Calculated properties

Q: What does DFT (PBEsol) give for Cd2Hg3Te5 (space group R3m)?
A: The formation energy is -0.23 eV atom⁻¹.

Q: What does DFT (PBEsol) give for Ge3Si3N8 (space group C2) (remark: doubtful: two programs disagree under PBEsol)?
A: The formation energy is -0.67 eV atom⁻¹.